Simulation summary

* non-crystalline SiO2 with 4.1 surface OH per nm², reaction O-SiHMe2* + H2O → O-SiMe2(OH)* + H2 (co-reactant's ligand exchange; following O-H* + SiH2Me2 → O-SiHMe2* + H2; the grafted Si is bonded to one O of the surface), 1.45 nm² cell: transition-state theory on r2SCAN+rVV10 (remark: this method missed its lab check on barriers; one patch of a glass that a learned potential made) log10 of the rate of crossing the barrier in s⁻¹ (from the gas at 1 Torr, per free site, 100 °C) -8.0, log10 of the rate of crossing the barrier in s⁻¹ (from the gas at 1 Torr, per free site, 200 °C) -6.2, log10 of the rate of crossing the barrier in s⁻¹ (from the gas at 1 Torr, per free site, 300 °C) -5.1, log10 of the rate of crossing the barrier in s⁻¹ (from the gas at 1 Torr, per free site, 400 °C) -4.2, log10 of the rate constant of crossing the barrier in s⁻¹ (from the adsorbed state, 100 °C) -4.1, log10 of the rate constant of crossing the barrier in s⁻¹ (from the adsorbed state, 200 °C) -1.1
* trigonal YOF, S_F defect: DFT-r2SCAN distance from the S atom to its nearest neighbour, O (charge +5) 1.56 Å, displacement of the S atom from the lattice site (charge +5) 2.25 Å, distance from the S atom to its nearest neighbour, O (charge +1) 1.73 Å, displacement of the S atom from the lattice site (charge +1) 0.66 Å
* clean Si0.25Ge0.75(001)-2×1, band of the antisymmetric Si-H stretch of SiH2 bonded to two Si (one mode per cell) at the reacting site after the step Si2H6(g) → Si2H5* + H* (at the two atoms of one dimer (bare Si and bare Si)), 2.5 nm² cell: rev-vdW-DF2 (remark: not checked against measurements; the product may have lower forms) infrared intensity (per cell, field normal to the surface) 0.2 km/mol
* gas-phase dissociative electron attachment e⁻ + ZrCpMe → ZrCp⁻ + CH3: B2GP-PLYP-D3(BJ)//ωB97X-D3(BJ) (remark: not checked against measurements) thermochemical threshold energy at 0 K 2.48 eV
* reaction NiHI(g) + e⁻ → NiI⁺(g) + H(g) + 2e⁻: PBE0-D3(BJ)//ωB97X-D3(BJ) (remark: not checked against measurements; a ground state's spin is unsure) thermochemical threshold energy at 0 K 10.60 eV
* non-crystalline HfO2, reaction Hf-O + NH3 → Hf-NH2 + H-O of one molecule with one Hf-O bond, at one 2.2 Å bond picked as typical, with the attacked Hf bonded to 6 O, and the leaving O to 4 Hf at angles of 99°, 102° and 105° to the bond: transition-state theory on r2SCAN+rVV10 (remark: not checked against measurements; a learned potential made the glass; other bonds change too; the search is unsure in glasses with a metal; includes the molecule's move from another atom, where it may react more easily; the attacked bond doesn't fully break; no tunnelling or back reaction) log10 of the rate constant in s⁻¹ (once the molecule is beside the bond, 400 °C) -9.1, log10 of the rate constant in s⁻¹ (once the molecule is beside the bond, 900 °C) 0.3
* Ru65C35 (amorphous), melt-quenched: DFT-PBEsol (remark: some light atoms bonded to each other; not fully relaxed; a learned potential made the glass) density 10.3 g/cm³
* B-Nb2O5 [C2/c], Mo on Nb's site: DD-RSH-CAM (remark: less sure for a partly filled d or f shell; a charge may not be stable) transition level above valence band (0/-1) 3.86 eV, transition level below conduction band (0/-1) 1.11 eV, transition level above valence band (-1/-2) 3.86 eV, transition level below conduction band (-1/-2) 1.10 eV
* pair of neutral Na and Y atoms in vacuum, lowest electronic state found, relative to the separate atoms: scalar-relativistic LDA (remark: not checked against measurements) interaction energy (1.1 Å apart) 55.76 eV, interaction energy (1.2 Å apart) 38.74 eV, interaction energy (1.3 Å apart) 26.96 eV, interaction energy (1.4 Å apart) 18.84 eV, interaction energy (1.5 Å apart) 12.99 eV, interaction energy (1.6 Å apart) 8.906 eV
* V_O in a-In-Ga-Zn-O (In:Ga:Zn = 5:1:3), mean over sites, Fermi level at the conduction band minimum, against ½O2: HSE06 (relaxed in HSE06) (remark: a learned potential made the glass; not checked against measurements; some of its traps are shallow in r2SCAN, and may ionise in a larger cell) formation energy (charge 0) 3.40 eV
* insertion HfCl4(g) + SiCl2(g) → Hf(SiCl3)Cl3(g): CCSD(T)//ωB97X-D3(BJ) (remark: the same calculation in ωB97M-V missed its lab check on transition metals' reaction enthalpies; the bond is only partly broken in the product) reaction enthalpy at 298 K -35.9 kJ/mol
* threefold-coordinated Ga atom with one dangling bond and three As neighbours, near the interface between Al2O3 and In0.5Ga0.5As(110), 0.8 Å into the In0.5Ga0.5As from interface 2, the lower (110) face of In0.5Ga0.5As against Al2O3: HISS (remark: one site in one model; one charge is only metastable; the same calculation in HSE06 failed its lab check on Si and SiC) transition level above valence band of In0.5Ga0.5As (+1/0) 1.44 eV, transition level above valence band of In0.5Ga0.5As (0/-1) 1.52 eV
* bare alpha-Al2O3 (0001), Ru atom (bonded to 10 C, and to Al of the surface) of intact adsorbed RuCp2, coverage 0.73 per nm²: HSE06 ΔSCF on r2SCAN+rVV10 geometries (remark: its lab check passed, but had no case like this; its calibration, in a metal, may not carry over; less sure for a transition metal in a compound) core-level Ru 3d5/2 binding energy (from the vacuum level of the adsorbate-free surface, calibrated to one measured line) 286.28 eV
* the aqueous cleavage of the Si-O bond of Si(OH)-O at a corner of the prism Si6O9, on the edge between its two triangles, whose other corners bear H (a cluster model of SiO2) by H3PO4, 3 further explicit waters, etchant at 1 mol/L, an alternative to the lowest path found, associative path: ωB97M-V/SMD//B3LYP-D4 (remark: this method missed its lab check) Gibbs energy barrier at 25 °C (largest rise from the reactants or any minimum reached first) 89.2 kJ/mol
* amorphous In-Ga-Zn oxide (In:Ga:Zn = 1:3:6), O atom (bonded to 1 In, 1 Ga and 2 Zn; 2.99 Å from the defect) at an O vacancy holding one H (charge +1; as H on metal; the missing O was bonded to 1 In, 1 Ga and 2 Zn; nearest metals Ga at 1.9 Å, Zn at 2.0 Å, Zn at 2.4 Å, In at 2.8 Å and Zn at 3.6 Å): LAK on r2SCAN geometries (remark: such values missed their lab check; a learned potential made the glass) quadrupole coupling C_Q of ¹⁷O -2.03 MHz
* (112) slab of tetragonal WSi2 with one Cu atom substituted at the W site 1.2 Å below its Si-terminated surface: RPBE on rescaled rev-vdW-DF2 geometries (remark: the same calculation in rev-vdW-DF2 missed its lab check on pure metals) substitution energy (Cu taken from solid Cu, W returned to solid W) 1.91 eV, segregation energy (from the like site 5.1 Å deep, negative if this site is favored) -0.39 eV
* clean molybdenum (110) surface, reaction Mo(C6H6)2 → C12H11Mo* + H* (by C-H scission) at a full inhibitor layer of acetic acid (bound by AcOH → C2H3O* + O* + ½ H2; 3.9 per nm²), 1.54 nm² cell, gas at 10 Pa: transition-state theory on optB88-vdW//r2SCAN+rVV10 (remark: not checked against measurements; a structure isn't fully relaxed; assumes that the H is carried off; the top may be a constrained point on the way into the layer; with estimated vibrations) log10 of the net rate per site in s⁻¹, ignoring competing reactions (150 °C) -14.9, log10 of the net rate per site in s⁻¹, ignoring competing reactions (250 °C) -10.5, log10 of the net rate per site in s⁻¹, ignoring competing reactions (350 °C) -8.8
* amorphous In-Ga-Zn oxide (In:Ga:Zn = 5:1:6), O atom (bonded to 1 In and 3 Zn at 2.00 to 2.17 Å), defect-free, quenched sample 2: HSE06 on r2SCAN geometries (remark: such values missed their lab check; a learned potential made the glass) quadrupole coupling C_Q of ¹⁷O 1.98 MHz
* adsorbed Ta(CH3)3Cl2 species on the N-terminated (10-11) facet of ε-phase TaN: r2SCAN+rVV10//rev-vdW-DF2 (remark: the same calculation in rev-vdW-DF2 missed its lab check; some starts fell apart, so it may be short-lived) adsorption energy (negative if bound) -3.80 eV, formation energy (against Ta(s), CH4(g), HCl(g) and H2(g)) -3.02 eV
* reaction RuCp2* + H* → Ru(Cp)* + CpH* on Al-terminated RuAl(100): r2SCAN+rVV10//rev-vdW-DF2 (remark: this method puts whole depositions too far uphill) reaction energy (each species adsorbed separately) -1.71 eV
* amorphous In-Ga-Zn oxide (In:Ga:Zn = 3:1:1), O atom (bonded to 4 In; 3.32 Å from the defect) at an O vacancy holding one H (charge -1; as H on metal; the missing O was bonded to 2 In and 1 Ga; nearest metals Ga at 1.9 Å, In at 2.2 Å, In at 2.5 Å, In at 3.5 Å and In at 3.7 Å): HSE06 on r2SCAN geometries (remark: such values missed their lab check; a learned potential made the glass; it may ionize in a larger cell; metals trap two of the electrons, and in HSE06 such forms are almost never as stable as charge +1) quadrupole coupling C_Q of ¹⁷O 2.85 MHz
* CH3 on N/Ti-terminated TiN(100): detailed balance with unit sticking on RPBE//rev-vdW-DF2 (remark: the same calculation in rev-vdW-DF2 missed its lab check on binding energies) log10 of the desorption rate constant in s⁻¹ (200 °C) 0.9, log10 of the desorption rate constant in s⁻¹ (300 °C) 3.4, log10 of the desorption rate constant in s⁻¹ (400 °C) 5.2
* the gas-phase reaction MoF6 + cyclo[NHSiH2NHSiH2] → Mo(cyclo[NSiH2NHSiH2])F5 + HF, second reactant: a molecular model of a silazane ring of two Si; surface modeled: silicon nitride: ωB97X-D3(BJ) Mo-N distance (new bond in the first product) 1.85 Å, Mo-N Mayer bond order (new bond in the first product) 1.27, Hirshfeld charge on the Mo in the first product 1.07 e, H-F distance (new bond in the second product) 0.93 Å, H-F Mayer bond order (new bond in the second product) 0.97
* Al3Hf [I4/mmm], Hf_Al–V_Al defect complex, D022 structure: RPBE (remark: the same calculation in r2SCAN missed its lab check on diffusion in compounds; its lowest form is Hf vacancy plus 2 × Hf on Al's site) migration barrier (in the basal plane) 1.66 eV, activation energy of diffusion, formation plus migration (in the basal plane, stoichiometric crystal at 300 °C) 3.97 eV, saddle-point energy relative to the unreconstructed defect (in the basal plane) 1.22 eV, migration barrier (along c) 1.92 eV, activation energy of diffusion, formation plus migration (along c, stoichiometric crystal at 300 °C) 4.23 eV, migration barrier counted from the lowest metastable state on its path (along c) 1.49 eV
* AlSb, B_i defect, in the growth that favours it most, with chemical potentials relative to the elements of 0 eV for B: r2SCAN+rVV10 with HSE06 band edges (remark: a lower state may be missing; the guest may have taken a host atom's site; not checked against measurements) formation energy with Fermi level at valence band top (charge +1) 3.39 eV
* intermediate minimum on the potential energy surface for the gas-phase oxidative addition PtCl2(CO) + SiH4 → PtH(SiH3)Cl2(CO), singlet, with both the old and the new bonds: PBE0-D3(BJ)//ωB97X-D3(BJ) (remark: not checked against measurements) enthalpy at 298 K relative to the separated reactants -93.6 kJ/mol
* Si2N2O [Cmc2_1], nearest-neighbor C_N–C_N pair, charge +1, spin 1/2, about C1 symmetry: PBEsol on HSE06 geometries (remark: this charge is never the stable one) net spin on all the C atoms 0.68 electrons, net spin on all the N atoms 0.16 electrons, net spin on all the O atoms 0.11 electrons, net spin on all the Si atoms 0.05 electrons
* Ga2O3(010) (β phase, bare surface), reaction Ga* + GeCl4(g) → [1 Ge in Ga's place, with 1 Cl adsorbed]* + GaCl3(g) at a top Ga atom (originally bonded to 3 O), 1.37 nm² cell: HSE06-D3(BJ)//r2SCAN+rVV10 (remark: not checked against measurements; the surface is metastable, as it has a lower form) reaction energy of the conversion -1.63 eV
* single niobium atom substituted into the tungsten lattice 4.4 Å beneath the (110) face: rev-vdW-DF2 (remark: this method missed its lab check on pure metals) substitution energy (Nb taken from solid Nb, W returned to solid W) -0.39 eV
* Si dangling bond (backed by one Ge, one O and one Si) with B in place of the Si near the interface of HfO2/SiO2 on Si0.75Ge0.25(001) strained to Si, 0.6 Å into the Si0.75Ge0.25 from interface 1, the upper (001) face of Si0.75Ge0.25 against SiO2: DFT-r2SCAN (remark: one site in one model; not checked against measurements) passivation reaction energy (negative if exothermic) exchanging atoms with α-rhombohedral B and Si (Fermi level at mid-gap of Si0.75Ge0.25) -0.32 eV
* Cu [Fm-3m], Mo_Cu + H_i defect complex, 108-site supercell, 1.80 Å apart, sharing 3 host neighbours, H beside 3 Cu: RPBE on rescaled r2SCAN geometries (remark: not checked against measurements) binding energy (positive if they attract) 0.130 eV
* amorphous In-Ga-Zn oxide (In:Ga:Zn = 4:2:3), O atom (bonded to 3 In and 1 Zn; 3.21 Å from the defect) at an O vacancy (charge 0; the missing O was bonded to 3 In and 1 Zn; nearest metals In at 1.8 Å, Zn at 1.8 Å, In at 2.5 Å, In at 3.1 Å and Zn at 3.6 Å): LAK on r2SCAN geometries (remark: such values missed their lab check; a learned potential made the glass) quadrupole coupling C_Q of ¹⁷O -2.71 MHz